Simulation summary

crystal	system	theory	remark	result
cluster of 5 In atoms on α-cristobalite SiO2(101) with 4.9 surface F per nm²	unreacted with the surface	rev-vdW-DF2	the same calculation in r2SCAN+rVV10 missed its lab check	energy of the heaped or upright form less the flat-lying form 0.02 eV
transition state of the gas-phase reaction RuCp2 + Si(NH2)4 → Ru(NH2)Cp + Si(NH2)3(cyclo[CHCHCHCHCH])	singlet path, step 1 of 2; second reactant: a molecular model of an amino group; surface modeled: silicon nitride	ωB97X-D3(BJ)	another of the model's groups binds in the highest saddle, which may lie too low	d(Si–C) for the bond formed by the reaction 2.08 angstrom; Mayer bond order for the silicon–carbon bond established in the course of the reaction 0.68